DFT results

| formula | symmetry | case | theory | result | measured |
|---|---|---|---|---|---|
| MgHfTiO5 | Cmc21 | - | HSE06+BSE | binding energy of the lowest direct exciton 1.069 eV; energy of the lowest bright exciton 3.957 eV; refractive index at 589 nm with excitons 2.123 | - |
| Ca1 O6 Y2 Zr1 | R3 | +4.5% shear strain between [0001] and [11-20] | HSE06+BSE | binding energy of the lowest direct exciton 1.046 eV; energy of the lowest bright exciton 5.467 eV; refractive index at 589 nm with excitons 2.061 | - |
| Br8 Sn1 Sr2 | C2/m | - | HSE06+BSE | binding energy of the lowest direct exciton 0.734 eV; energy of the lowest bright exciton 1.318 eV | - |
| silane | C2/c | at 6 GPa | HSE06+BSE | binding energy of the lowest direct exciton 0.613 eV; energy of the lowest bright exciton 5.913 eV; onset of strong absorption (10 per μm) 5.852 eV; reflectance at 589 nm 12.35 %; refractive index at 589 nm 2.084 | - |
| Ag2 Ba1 Mg1 Nb2 O8 | P-3 | on the lattice of BaMgAg2As2O8 | HSE06+BSE | binding energy of the lowest direct exciton 0.677 eV; refractive index at 589 nm with excitons 2.155 | - |
| Br1 H3 K1 N1 | P2$_{1}$ | - | HSE06+BSE | binding energy of the lowest direct exciton 1.443 eV; energy of the lowest bright exciton 3.972 eV; refractive index at 589 nm with excitons 1.665 | - |
| C$_{4}$H$_{12}$F$_{4}$O$_{2}$Se$_{2}$Sn$_{2}$ | P-1 | - | HSE06+BSE | binding energy of the lowest direct exciton 1.558 eV; energy of the lowest bright exciton 3.412 eV; refractive index at 589 nm with excitons 1.961 | - |
| gamma-TeO2 | P212121 | - | HSE06+BSE | binding energy of the lowest direct exciton 0.482 eV; energy of the lowest bright exciton 4.047 eV; onset of strong absorption (10 per μm) 3.869 eV; reflectance at 589 nm 16.23 %; refractive index at 589 nm 2.349 | TeO2 (P41212): refractive index = 2.26 (at 633 nm) |
| F6 Ga1 K2 Li1 | Fm-3m | at 10 GPa | HSE06+BSE | binding energy of the lowest direct exciton 2.154 eV; energy of the lowest bright exciton 8.021 eV; refractive index at 589 nm with excitons 1.540 | - |
| Al1 Cl6 Cs2 Tl1 | Fm-3m | +1.5% biaxial strain in the (111) plane | HSE06+BSE | binding energy of the lowest direct exciton 0.945 eV; refractive index at 589 nm with excitons 1.948 | - |
| C$_{6}$H$_{16}$B$_{2}$Cl$_{4}$N$_{2}$ | P-1 | - | HSE06+BSE | binding energy of the lowest direct exciton 1.684 eV; energy of the lowest bright exciton 6.228 eV; refractive index at 589 nm with excitons 1.716 | - |
| tetragonal yttrium niobate | I4$_{1}$/a | +2% biaxial strain in the (001) plane | HSE06+BSE | binding energy of the lowest direct exciton 0.921 eV; energy of the lowest bright exciton 4.792 eV; onset of strong absorption (10 per μm) 4.982 eV; reflectance at 589 nm 14.04 %; refractive index at 589 nm 2.199 | - |
| C4H3N3 | Pc | +1.5% uniaxial strain along [001] | HSE06+BSE | binding energy of the lowest direct exciton 2.319 eV; energy of the lowest bright exciton 3.774 eV; refractive index at 589 nm with excitons 1.859 | - |
| C$_{8}$H$_{6}$Se$_{2}$ | P2$_{1}$/c | at 3 GPa | HSE06+BSE | binding energy of the lowest direct exciton 0.621 eV; energy of the lowest bright exciton 2.601 eV | - |
| ZnAc2O4 | I4/mmm | +0.5% biaxial strain in the (001) plane | HSE06+BSE | binding energy of the lowest direct exciton 0.363 eV; refractive index at 589 nm with excitons 2.103 | - |
| F2 H3 N1 O1 S1 Si1 | P-1 | at 0.5 GPa | HSE06+BSE | binding energy of the lowest direct exciton 2.576 eV; energy of the lowest bright exciton 5.489 eV; refractive index at 589 nm with excitons 1.668 | - |